DFT results

formula & system & functional & remark & estimated residual outward kinetic energy of HfF$_{5}$ after escape, for a recoil energy of 16.67 eV [eV] & estimated residual outward kinetic energy of HfF$_{5}$ after escape, for a recoil energy of 20.61 eV [eV] \\
\hline
surface of amorphous HfO$_{2}$, initially bare, where 7.5 O per nm² are each replaced by 2 F & recoil ejection of HfF5 from the surface, kick along the outward normal to the entire HfF$_{5}$ group with the ligands it shares with neighbours, 2 Hf–F and 4 F–Hf surface bonds, Hf 1.82 Å beneath the top atom, cell area 1.19 nm², 0 K & r2SCAN molecular dynamics & not checked against measurements; a learned potential made the glass & 0.36 & 5.83 \\